Simulation summary

1. Sc$_5$Sn$_2$Sb (space group I4/mcm), point defect $\mathrm{Sb_{Sc}}^{×}$ (14-fold site), 32-atom supercell, elemental reference states: r2SCAN defect formation enthalpy ΔH$_f$ 1.9 eV
2. cubic cesium cadmium chloride (space group Pm$\bar{3}$m), point defect $\mathrm{V_{Cs}}^{×}$, 35-atom supercell, elemental reference states: r2SCAN defect formation enthalpy ΔH$_f$ 6.2 eV
3. MgCdZn4Te6 (space group P1), neutral H interstitial, 36-atom cell, from the pure elements: r²SCAN+D3(BJ)-ATM (remark: doubtful: it includes the strain energy of another functional's geometry) defect formation enthalpy ΔH$_f$ 2.1 eV
4. Fr$_4$ZnP$_2$ (space group R$\bar{3}$m), point defect $\mathrm{P_{Zn}}^{×}$, 28-atom supercell, elemental reference states: r2SCAN defect formation enthalpy ΔH$_f$ 1.5 eV